Simulation summary

We ran DFT (PBEsol) on W₂Si₃C₅ (Imm2) (ε = +3% along [010], all other strain components zero) and found that its density of electronic states g(E) within roughly 0.2 eV on either side of the Fermi level is 0.398 states/eV per atom, its strain energy is 10.50 meV atom⁻¹ and its uniaxial stress (tension positive) is 10.20 GPa.
When B2 CaCd (Pm-3m) is calculated with MVS, the density of electronic states g(E) within roughly 0.2 eV on either side of the Fermi level is 0.582 states/eV per atom and the average Fermi velocity is 8.175 10⁵ m/s.
When Y3Ru2In (P4/mmm) is calculated with hybrid DFT (HSE06), the density of electronic states g(E) within roughly 0.2 eV on either side of the Fermi level is 0.416 states/eV per atom, the VRH shear modulus G is 49.15 GPa, the aggregate Young's modulus Y (VRH) is 125.1 GPa, the stiffness matrix element C11 is 182.4 GPa, the stiffness matrix element C12 is 44.38 GPa and the stiffness matrix element C13 is 62.06 GPa.
When Ta5WMn4 (P4/mmm) (at 12 GPa) is calculated with rMS-RPBEl, the density of electronic states g(E) within roughly 0.2 eV on either side of the Fermi level is 0.486 states/eV per atom.
When ZrFeCo4 (F-43m) (-3.6% biaxial strain in the (001) plane) is calculated with GAM, the density of electronic states g(E) within roughly 0.2 eV on either side of the Fermi level is 1.059 states/eV per atom, the spin polarisation near the Fermi level is -66.55 % and the maximum local spin moment is 2.911 μB.
When MnFe (P-6m2) (P-6m2-type order, 56% pairs of dissimilar atoms) is calculated with DFT (r2SCAN), the density of electronic states g(E) within roughly 0.2 eV on either side of the Fermi level is 1.124 states/eV per atom.
When ScMnGe (P-62m) is calculated with PBEsol+SOC, the density of electronic states g(E) within roughly 0.2 eV on either side of the Fermi level is 0.962 states/eV per atom, the maximum local spin moment is 2.891 μB and the maximum absolute site-resolved orbital moment m_orb is 0.017 μB.
When Cd4HgO5 (I4/m) is calculated with PBEsol+SOC, the density of electronic states g(E) within roughly 0.2 eV on either side of the Fermi level is 0.166 states/eV per atom.
When TaIr₂ (Fd-3m) (lattice parameters set to TaCo₂ values) is calculated with DFT (r2SCAN), the density of electronic states g(E) within roughly 0.2 eV on either side of the Fermi level is 0.830 states/eV per atom, the VRH shear modulus G is 288.8 GPa, the aggregate Young's modulus Y (VRH) is 768.8 GPa, the stiffness matrix element C11 is 1049 GPa, the stiffness matrix element C12 is 614.1 GPa and the stiffness matrix element C44 is 349.0 GPa.
We ran DFT (r2SCAN) on Hg2GeSiAs4 (I-42m) (on the lattice of Hg2SnSiAs4) and found that its density of electronic states g(E) within roughly 0.2 eV on either side of the Fermi level is 0.207 states/eV per atom.
We ran LDA (VWN) on hexagonal WC (P-6m2) and found that its density of electronic states g(E) within roughly 0.2 eV on either side of the Fermi level is 0.153 states/eV per atom and its average Fermi velocity is 5.312 10⁵ m/s.
We ran DFT (r2SCAN) on Ti₂WAl₂ (C2/m) (at 15 GPa) and found that its density of electronic states g(E) within roughly 0.2 eV on either side of the Fermi level is 0.613 states/eV per atom.
We ran SG4 on Ru₇Mn₃ (P3m1) and found that its density of electronic states g(E) within roughly 0.2 eV on either side of the Fermi level is 1.005 states/eV per atom.
When TaRuCoAl (Pmmm) (lattice parameters set to TaRuCoCu values) is calculated with DFT (r2SCAN), the density of electronic states g(E) within roughly 0.2 eV on either side of the Fermi level is 0.507 states/eV per atom, the average Fermi velocity is 4.211 10⁵ m/s and the maximum local spin moment is 0.000 μB.
When SnCd₄SeTe₄ (I4/mmm) is calculated with DFT (r2SCAN), the density of electronic states g(E) within roughly 0.2 eV on either side of the Fermi level is 0.213 states/eV per atom.
When BaPt₂P (I4₁/amd) ((110)-plane biaxial strain: +4.5%, cell clamped out of plane) is calculated with DFT (r2SCAN), the density of electronic states g(E) within roughly 0.2 eV on either side of the Fermi level is 0.311 states/eV per atom, the strain energy is 66.28 meV atom⁻¹ and the average in-plane stress (tensile positive) is 8.070 GPa.